Computed values

According to r2SCAN, monoclinic Co₂BaSi₂ (space group P2₁/c, No. 14) has an energy of the cheapest swap of two unlike atoms of 2.01 eV.
According to PBEsol, the (112̄0) face of NiAs-type SnPt (space group P6₃/mmc, No. 194) has a work function of 4.65 eV.